DFT results

ZnAlGaSe4 (Imma, no. 74)
functional: vdW-DF
energy of mixing from ZnGa2Se4 and ZnAl2Se4 in the Fd-3m structure: 2.61 meV/atom